Ti6Pt7Al16 (Fm-3m), Ag substituting for Pt (site 1 of 2), 1 in 7
functional: DFT-PBEsol
density of states within about 0.4 eV of the Fermi level: 0.366 states/eV per atom

V2Au (C2/m), (001) surface, 11.8 Å film
functional: DFT-r2SCAN
density of states within about 0.2 eV of the Fermi level: 1.042 states/eV per atom

InAlTe<sub>2</sub>(11-20) surface (R3m, no. 160), 8.1 Å thick layer
functional: DFT-HSE06
theoretical smallest direct gap: 0.819 eV

CaLaZnIn, (110) film, about 8 Å thick, with Ba for the outermost Ca
functional: DFT-PBEsol
mean distance to the nearest neighbour: 3.162 Å
height between the outermost atoms: 6.641 Å
distance from a replaced site to the nearest atom of the rest of the film: 3.440 Å

Rh2NiAl3 (P4/mmm)
functional: OFR2
volume: 12.7 Å³ per atom

Hf<sub>4</sub>SiC<sub>2</sub> (Cmcm, no. 63)
functional: DFT-HSE06
theoretical band gap: 0.00 eV

SrMg<sub>2</sub>Ag<sub>2</sub>Sn<sub>2</sub> (R-3m, no. 166)
functional: DFT-HSE06
theoretical band gap: 0.00 eV

rubidium hexafluorobismuthate(11-20) surface (R-3, no. 148), 15.7 Å thick layer
functional: DFT (LDA)
ionization energy: 9.97 eV

CaCuSb (P6<sub>3</sub>/mmc, no. 194), Bi on the Ca site (BiCa), 1 in every 8 substituted
functional: DFT (LDA)
density of states within about 0.4 eV of the Fermi level: 0.250 states/eV per atom

SrScHfPt<sub>2</sub> (I-4m2, no. 119)
functional: MACE-MPA-0 (machine-learned potential)
volume: 24.0 Å³ per atom

sodium carbide(0 1 0) surface (Immm, no. 71), 16.2 Å thick layer
functional: DFT-r2SCAN
surface energy: 0.56 J/m²

HfTiMo<sub>2</sub>N<sub>4</sub> (C2/m, no. 12)
functional: DFT-r2SCAN
density of states within about 0.4 eV of the Fermi level: 0.395 states/eV per atom

YCr<sub>2</sub>O<sub>6</sub>(11-20) surface (P-31m, no. 162), 9.8 Å thick layer
functional: DFT-HSE06
ionization energy: 7.08 eV

MgCdZn<sub>4</sub>O<sub>6</sub> (C2/m, no. 12)
functional: WC
remark: doubtful: it includes the strain energy of another functional's geometry
formation energy: -1.62 eV per atom

BaCeI<sub>4</sub> (C2/c, no. 15), neutral Ce-on-Ba antisite (CeBa), supercell of 24 atoms
functional: DFT-PBEsol
net spin moment of the cell: 6.851 μB
largest spin moment on one atom: 1.312 μB

W<sub>2</sub>Fe<sub>3</sub>Si(10-10) surface (P6<sub>3</sub>/mmc, no. 194), 4.1 Å thick layer
functional: DFT-HSE06
remark: doubtful: it includes the strain energy of another functional's geometry
surface energy: 3.28 J/m²

In<sub>8</sub>PAs<sub>3</sub>Sb<sub>4</sub> (Pmm2, no. 25)
functional: DFT-HSE06
formation energy: -0.26 eV per atom

LiRuBi<sub>2</sub>O<sub>6</sub> (P2<sub>1</sub>/c, no. 14), Sn on the Bi site (SnBi), 1 in every 8 substituted
functional: DFT-HSE06
remark: not the ground state
substitution energy: -1.13 eV

Mo<sub>3</sub>Rh<sub>5</sub> (Amm2, no. 38), neutral Mo-site vacancy (VMo) (site 2 of 3), supercell of 32 atoms
functional: DFT-r2SCAN
density of states within about 0.4 eV of the Fermi level: 0.763 states/eV per atom

V<sub>2</sub>Sn(1 0 1) surface (I4/mmm, no. 139), 15.2 Å thick layer
functional: DFT-HSE06
remark: doubtful: it includes the strain energy of another functional's geometry
surface energy: 1.97 J/m²

Mn<sub>4</sub>RhCo<sub>3</sub>(1 0 0) surface (I4/mmm, no. 139), 8.1 Å thick layer
functional: DFT-r2SCAN
surface energy: 2.23 J/m²

B2 PdCu (Pm-3m, no. 221), Be on the Cu site (BeCu), 1 in every 16 substituted
functional: DFT-r2SCAN
substitution energy: -1.08 eV

Ta5Mo4Co, (110) film, about 9 Å thick
functional: DFT-r2SCAN
density of states within about 0.2 eV of the Fermi level: 0.781 states/eV per atom

MgLaZnIn<sub>2</sub> (I-4m2, no. 119)
functional: optB88-vdW
density of states within about 0.4 eV of the Fermi level: 0.386 states/eV per atom